Simulation summary

Pt2AuCu [P63/mmc, No. 194] / EAM (force field) / incompressibility: 210 GPa
BiSb3Se4Cl4 [Cm, No. 8] / rVV10 / incompressibility: 23 GPa
BaSrNiH4 [Cmcm] / PET-OMat-S (machine-learned potential) / incompressibility: 31 GPa
Cd2Ge2PSb3 [C2, No. 5] / GGA-PBEsol / incompressibility: 52 GPa